| Crystal | Method | Anisotropic hyperfine constant b of ¹³C at C1 [MHz] |
|---|---|---|
| +1 charge state of ClV with tin atoms in one side and one back position in 3C-SiC strained by (−2, +2, −2)% | r2SCAN hyperfine tensor | 18.8 |